HfTe (I41md) by SOGGA11 -> volume 24.0 Å³/atom
K2SnBr4 (C2/m) by r2SCAN -> volume 35.3 Å³/atom
Ti3Mo3PdAl (R3) by HSE06 -> volume 15.4 Å³/atom
YSc3O8 (Cm) by MACE-MPA-0 (machine-learned potential) -> volume 11.5 Å³/atom
NbMnCoGa (F-43m) by SG4 -> volume 12.7 Å³/atom
TiNiSi2 (P4/nmm) by PET-OMat-S (machine-learned potential) -> volume 13.4 Å³/atom
BaSr2CaTe4 (P2/m) by PET-OMAD-S+D3(BJ) (machine-learned potential) -> volume 34.6 Å³/atom
Sr2SnSiGe (Pm) by BEEF-vdW -> volume 28.5 Å³/atom
LaNi2As2 (I4/mmm), +1.5% biaxial strain in the (001) plane by LDA -> volume 16.6 Å³/atom
Ta3C2 (R-3c) by BLYP -> volume 13.4 Å³/atom
SrNbNO2 (P4mm) by MACE-MPA-0 (machine-learned potential) (remark: doubtful: it relaxed to a cell whose proportions differ from the given one's by over 8%) -> volume 14.1 Å³/atom
TaNi2Al (Fm-3m), -0.5% biaxial strain in the (001) plane by EAM (force field) -> volume 13.7 Å³/atom
CaMgAu2In2 (P-3m1) by OFR2 -> volume 21.8 Å³/atom
TaPtGa (P63/mmc) by PBEsol -> volume 15.5 Å³/atom
ordered In0.5Ga0.5Te (P4/mmm), 1.5 GPa by MACE-MPA-0 (machine-learned potential) -> volume 27.6 Å³/atom
zincblende BeSe (F-43m), under biaxial strain of +1.2% in the (111) plane by LAK -> volume 17.9 Å³/atom
Mn2CoIn (P4mm) by AM05 (remark: doubtful) -> volume 13.2 Å³/atom
Cs4H4SeS3 (Cm) by r2SCAN -> volume 32.0 Å³/atom
LiTl4Br3I2 (C2/m) by PET-MAD-S 1.6 (machine-learned potential) -> volume 36.7 Å³/atom
CsSrH2F (P4/mmm), 1.5 GPa by r2SCAN -> volume 21.2 Å³/atom
HgN2 (C2/m) by r2SCAN+rVV10+SOC -> volume 22.2 Å³/atom
W3Pt6Co2Cu (Cmmm) by EAM (force field) -> volume 14.7 Å³/atom
ordered Mg0.5Cd0.5O (I-42d) by PBEsol -> volume 13.8 Å³/atom
Ti2VMo9 (Immm) by PET-MAD-S 1.6 (machine-learned potential) -> volume 15.5 Å³/atom